DFT results

fluorinated alpha-Al2O3(0001), 10.2 F/nm², ligand transfer F* + AlCl(CH3)2 → CH3* + AlFCl(CH3), which hands CH3 to a top Al atom (originally bonded to 2 O and 2 F; already with 1 CH3 in place of as many F), 1.37 nm² supercell by r²SCAN+rVV10 (remark: not checked against measurements; the ligand ends on another atom; the starting surface has a lower form) → reaction energy (from the separated reactants to the separated products) -0.23 eV, desorption energy of the gaseous product 0.23 eV
4H-silicon carbide (P63mc, hexagonal), F_i-Si_C complex, at a hexagonal (h) C lattice site, total spin moment 0 μB in the +1 charge state and 1 μB in the 0 charge state, a metastable rather than ground state in the +1 charge state by HSE (remark: one charge is never the lowest (negative U); one vibration describes it poorly; such values missed their lab check) → Huang Rhys factor (charge +1, from the geometry of charge 0) 52, effective phonon energy (charge +1, along the +1/0 configuration coordinate) 28 meV, effective phonon energy (charge 0, along the +1/0 configuration coordinate) 42 meV
fluorinated (-111) facet of m-HfO2 (θ_F = 18.3 nm⁻²), surface F atom (bonded to Hf, and to Al of the adsorbate; 0.5 Å below the adsorbate-free surface's top heavy atom) beside intact adsorbed AlMe2(OiPr), θ = 0.76 nm⁻² by HSE06 ΔSCF on r²SCAN+rVV10 geometries (remark: its lab check passed, but had no case like this; the surface is metastable, as it has a lower form; a bond of the surface opens) → core-level F 1s binding energy (from the vacuum level of the adsorbate-free surface, calibrated to one measured line) 692.98 eV
clean Cu(100), ordered monolayer of the thiol C6H5F9S (R-SH → RS* + ½ H2, R = 1H,1H,2H,2H-perfluorohexyl), 1-molecule cell, 3.16 molecules/nm² by r²SCAN+rVV10 on rev-vdW-DF2 geometries (remark: not checked against measurements) → work function of the uncoated surface 4.66 eV
Si(001)-(2×1) slab with the remaining surface sites passivated by hydrogen, band of the umbrella of SiH3 bonded to Si (one mode per cell) at the reacting site after the step SiH3CH3(g) → SiH3* + CH3* (at the two atoms of one dimer (bare Si and bare Si)), 2.4 nm² surface cell by r²SCAN+rVV10 (remark: not checked against measurements; the product may have lower forms) → infrared intensity (per cell, field normal to the surface) 110 km/mol
Ti(N(CH3)2)2Cl2 adsorbed on Al-terminated γ-TiAl(110) precovered with 17.5 Al per nm², supercell area of 1.37 nm² by rev-vdW-DF2 → shortest bond from adsorbate Ti to surface Al 2.77 Å, shortest bond from adsorbate N to surface Al 1.94 Å, shortest bond from adsorbate Cl to surface Al 2.38 Å, Ti-N bond length within the adsorbate 2.29 Å, longest C-N bond length within the adsorbate 1.49 Å, Ti-Cl bond length within the adsorbate 2.42 Å
monoclinic ZrO2 (P21/c), interstitial Fe, charge +3, 3 unpaired electrons, no free-carrier scattering, 1e20 defects/cm³, 300 K, relaxation-time approximation by HSE06 (partly with r²SCAN force constants) + T-matrix and Boltzmann transport (remark: the same calculation in r2SCAN missed its lab check on dopants that give free carriers; the defect's scattering is probably a little low; leaves out scattering by the defect's spin or reorientation; the host's anharmonic force constants fit less well than usual) → phonon frequency (below which 50% of the heat is carried) 2.7 THz, phonon mean free path (below which 50% of the heat is carried) 25 nm
bare GaN(10-10), C atom (bonded to 3 H and N; one of 8 alike) of intact adsorbed Sn(NMe2)4, coverage 1.01 per nm² by PBEsol ΔSCF on r²SCAN+rVV10 geometries (remark: its lab check passed, but had no case like this) → core-level C 1s binding energy (from the vacuum level of the adsorbate-free surface, calibrated to one measured line) 290.81 eV
amorphous InGaZnO4 (cooled at 3 K/ps), nearest metal to an H on metal at an O vacancy holding two H (charge 0) by HSE06 ΔSCF on r²SCAN geometries (remark: not checked against measurements; a learned potential made the glass; some sites include a lasting rearrangement of the glass) → core-level In 3d binding-energy shift (relative to its element's mean in the defect-free film, highest of 7 sites where that is In) 0.51 eV, scatter (1σ) of the core-level In 3d binding-energy shift (over 7 sites where that is In) 0.32 eV
oxidative attack of H2O2 on the Ge–Si bond of the Ge(SiH3)(OH)2–SiH3 cluster model of SiGe in water, multistep oxidation pathway, [etchant] = 1 M, without additional explicit water by ωB97M-V/C-PCM//B3LYP-D4 (remark: this method missed its lab check) → Gibbs energy of the third intermediate relative to the separated reactants (with the bond broken and nothing in its place, 25 °C) 27.5 kJ/mol, Gibbs energy of the fourth transition state relative to the separated reactants (Ge-O forms, O-O breaks and H transfer, 25 °C) 79.1 kJ/mol, Gibbs energy of the product complex relative to the separated reactants (25 °C) -449.2 kJ/mol
a-In-Zn-O (cation ratio In:Zn = 1:3), O atom (bonded to 3 In and 1 Zn; 2.75 Å from the defect) at interstitial H (charge +1; as a hydroxyl; nearest metals Zn at 2.3 Å, In at 2.5 Å, In at 2.5 Å, In at 2.7 Å and In at 2.8 Å) by HSE06 on r²SCAN geometries (remark: such values missed their lab check; a learned potential made the glass) → quadrupole coupling C_Q of ¹⁷O -2.03 MHz
zincblende gallium phosphide, V_P-Cd_Ga complex, charge 0, atom: Cd with 3 P at 2.65 to 2.66 Å and 3 Ga at 3.12 to 3.28 Å, part of the defect by r²SCAN ΔSCF (remark: such values missed their lab check, which had only other elements; one k-point can split like atoms by about 0.3 eV) → core-level Cd 3d binding-energy shift (relative to Cd on Ga's site at charge -1) 0.73 eV, initial-state part of the Cd 3d shift (relative to Cd on Ga's site at charge -1) 0.76 eV, final-state (screening) part of the Cd 3d shift (relative to Cd on Ga's site at charge -1) -0.03 eV